Calculated properties

Compound, Symmetry, Case, Theory, Remark, Result
CaBa₃Sr₂N₂Sb₂, Fmmm, -, vdW-DF2, -, calculated electronic band gap 0.00 eV
ZnCd₂Te₃, Cc, -, HSE06, -, calculated widest DOS gap near the Fermi level E_F 1.672 eV; calculated highest occupied to lowest unoccupied eigenvalue gap 1.672 eV
TiBaP₂S₈, P-3, "arsenic-on-phosphorus substitution, 1 in 6", r2SCAN, -, a 5.986 angstrom; lattice constant c 8.664 angstrom; average distance from the dopant site to its 4 nearest neighbors 2.186 angstrom; ΔV/V (per-atom volumes) 0.893 %
ZnPt₃Ba₂Si₄, C222, "lanthanum-on-barium substitution, 1 in 6", HSE06, -, ΔE_sub -1.84 eV
BiSb₃Se₄Te₂, -, two-dimensional crystal, PBEsol, -, ionisation energy 5.54 eV
AlGa₂LaMg, I-4m2, "neutral aluminum antisite on the magnesium site, 25-atom cell", PBEsol, -, DOS near E_F (about ±0.4 eV) 0.443 states/eV per atom
scheelite-type RbO₄I (001) surface, -, 9.7 Å film, HSEsol, doubtful: it includes the strain energy of another functional's geometry, surface energy σ 0.15 J/m^2
D022 NbPd3, I4/mmm, "Ge substituting for Pd (site 1 of 2), 16.7% Ge", MS-B86bl, -, DOS near E_F (about ±0.4 eV) 0.601 states/eV per atom
Ag2CdI4, I-42m, "(101) surface, 17.0 Å film", HISS, -, ionisation energy 7.14 eV
CaAsSe₃, P1, "strontium-on-calcium substitution (next to 7 Se), 25% Sr", HSE06, -, a 6.130 angstrom; length of lattice vector b 5.794 angstrom; lattice constant c 8.325 angstrom; average distance from the dopant site to its 7 nearest neighbors 3.198 angstrom; ΔV/V (per-atom volumes) -0.327 %
Fe7Ni2, -, "(0001) film, about 7 Å thick ({111} on the underlying cubic axes)", PBEsol+SOC, -, E_vac − E_F 4.13 eV
Au₃LaAs₂, P-1, "barium-on-lanthanum substitution, 1 in 4", PBEsol, -, ΔE_sub 0.50 eV
TiHf₂GeO₈, P2/m, "lanthanum-on-hafnium substitution, 1 in 4", PET-OMat-S (machine-learned potential), -, ΔE_sub 3.22 eV
Zr2CuSi4, Cmcm, "(001) surface, 7.3 Å film", r2SCAN, -, DOS near E_F (about ±0.2 eV) 0.399 states/eV per atom
Zn₂MgS₂Te, Imm2, -, PET-OMat-S (machine-learned potential), -, bulk modulus K 53 GPa
Ga₅InP₄As₂, Pm, "neutral vacant gallium site (site 1 of 5), 24-atom cell, from the pure elements", TPSS, doubtful: it includes the strain energy of another functional's geometry, energy of formation 3.50 eV
Hf₃Ca₂O₈ (100) surface, C2/m, 5.2 Å film, PBEsol, -, surface energy σ 0.76 J/m^2
TiSn2S6, P-31m, "sheet, 1 layer", LDA, -, energy of cleavage 0.30 J/m^2
ReWS₄, P-1, "two-dimensional crystal, 1 layer", r2SCAN+D3(BJ), -, ionisation energy 5.92 eV
Ru₂TiGe, Fm-3m, -, PBEsol, -, volume per atom 13.6 Å3/atom
CrHfP (001) surface, Pnma, 3.7 Å film, rMS-RPBEl, -, E_vac − E_F 3.71 eV
Sr2CaMoN4, Pmn21, "neutral Ca vacancy, 32-atom cell", r2SCAN+rVV10, -, total magnetic moment per cell 2 μB; maximum site-projected spin moment 0.362 μB
InAu₂Pd, I-4m2, "neutral vacant indium site, 32-atom cell, from the pure elements", r2SCAN, -, energy of formation 1.38 eV
GaAl₅Cu₂La₂, Amm2, -, PBEsol, -, bulk modulus K 89 GPa